DFT results

dissociation of adsorbed Al(CH3)F2 into Al(CH3)F* and F* on Al-terminated Ni2Al3(10-11) by RPBE//rev-vdW-DF2 (remark: this method puts whole depositions too far uphill) → reaction energy for separately adsorbed reactants and products 0.35 eV